Calculated properties

Q: What does DFT (r2SCAN) give for near-interface Si dangling bond (Si_3 back-bonds) with added SH, HfSiO$_4$ on Si(001) (interface 2 (lower Si(001) face in contact with HfSiO$_4$), 0.6 Å into the Si) (remark: one site in one model; the site was built around H, so may be tight; a lower structure may be missing; its depth differs with its charge; not checked against measurements)?
A: The free-radical SH binding energy (positive for binding), total charge 0 unchanged is 3.05 eV, the binding energy of SH (positive for bound) referenced to the free SH radical, E$_F$ at the valence-band maximum of Si is 3.05 eV, the SH binding energy vs. the free radical, positive when bound, E$_F$ at Si mid-gap is 3.05 eV and the binding energy (positive if bound) relative to a free SH radical, Fermi level at the CBM of Si is 2.88 eV.

Q: What does DFT (r2SCAN) give for a Ga dangling bond (backed by two As and one O) with added SH near the interface of Al2O3 on cation-terminated In0.5Ga0.5As(001) (site in In$_{0.5}$Ga$_{0.5}$As, distance to interface 2 = 0.3 Å, lower (001) face terminated by cations, next to Al$_2$O$_3$) (remark: one site in one model; its depth differs with its charge; the site was built around H, so may be tight; a lower structure may be missing; the passivant also bonds to other atoms; not checked against measurements)?
A: The free-radical SH binding energy (positive for binding), total charge -1 unchanged is 2.86 eV.